First-principles data

According to DFT (r2SCAN), ScMg4In5 in P4/mmm, #123 has a shear modulus of 19.8 GPa, an E-modulus of 52.6 GPa, a Poisson ratio of 0.33, a calculated density of 5.27 g/cm^3, a bulk modulus B of 51.9 GPa and a Ranganathan–Ostoja-Starzewski anisotropy index of 0.28.

At the DFT (r2SCAN) level, VNiP in P-62m, #189 shows a shortest Ni–P distance of 2.21 Å and a shortest V–P distance of 2.39 Å.

According to DFT (r2SCAN), SrGe2O5 in C2/c, #15 (remark: elastically unstable) has a calculated density of 5.40 g/cm^3.

According to DFT (r2SCAN), Sr2PoO4 in Pbam, #55 has a theoretical spin-orbit-corrected direct band-gap energy of 1.84 eV.